Calculated properties

At the r2SCAN with HSE06 band edges level, Gd3Si5 deposited on Si(001) (remark: 4f levels left out) shows an electron barrier of 0.290 eV and a hole barrier of 0.829 eV.
According to r2SCAN with hybrid band edges, amorphous Ta2Zr2O9 on 4H-SiC (remark: a learned potential made the glass; this method failed a lab check: barrier for electrons) has an electron barrier of 0.323 eV.
According to r2SCAN+rVV10 with HSE06 band edges, a cubic V3Sb(110)/orthorhombic Sb2Se3(100) stack (remark: this method failed a lab check: a barrier's change between two metals on one substrate) has an electron barrier of 0.690 eV and a hole barrier of 0.651 eV.
At the r2SCAN+rVV10 with HSE06 band edges level, a B27-TiB(001)/rhombohedral RbIO3(11-20) stack (remark: this method failed a lab check: a barrier's change between two metals on one substrate) shows an electron barrier of 1.26 eV and a hole barrier of 2.33 eV.
According to r2SCAN+rVV10 with HSE06 band edges, a monoclinic NbSe3(001)/orthorhombic Sc2Te3(001) stack (remark: this method failed a lab check: a barrier's change between two metals on one substrate) has an electron barrier of 0.312 eV and a hole barrier of 0.0162 eV.
At the r2SCAN with hybrid band edges level, an a-Lu0.9La0.1O1.5/GaN gate stack (remark: a learned potential made the glass; this method failed a lab check: barrier for electrons) shows an electron barrier of 1.29 eV.
At the r2SCAN+rVV10 with HSE06 band edges level, a WC-type MoP(10-10)/monoclinic HfZrO4(001) [ferroelectric hafnia (100)] stack (remark: this method failed a lab check: a barrier's change between two metals on one substrate) shows an electron barrier of 1.59 eV and a hole barrier of 4.13 eV.
According to r2SCAN+rVV10 with HSE06 band edges, CuAu(101) on Mg-ended KMgF3(001) (cubic perovskite structure) has an electron barrier of 4.84 eV.
According to r2SCAN+rVV10 with HSE06 band edges, P63mc MoN(10-10) on Ibam SiSe2(110) (remark: this method failed a lab check: a barrier's change between two metals on one substrate) has an electron barrier of 0.305 eV and a hole barrier of 2.35 eV.
According to r2SCAN+rVV10 with HSE06 band edges, I41md NbP(103) on Pnma Sb2S3(101) (remark: this method failed a lab check: a barrier's change between two metals on one substrate) has an electron barrier of 0.534 eV and a hole barrier of 1.25 eV.
According to r2SCAN with HSE06 band edges, W deposited on Ga2AsP(001) (remark: this method failed a lab check: a barrier's change between two contacts on one III–V crystal; this method failed a lab check: a barrier's change between two nitrides or other such compounds on Si or Ge) has an electron barrier of 1.11 eV and a hole barrier of 0.696 eV.
According to r2SCAN+rVV10 with HSE06 band edges, monolayer phosphorene on ZrSiS (remark: this method failed a lab check: a barrier's change between two contacts, against spectra) has an electron barrier of 0.840 eV and a hole barrier of 0.678 eV.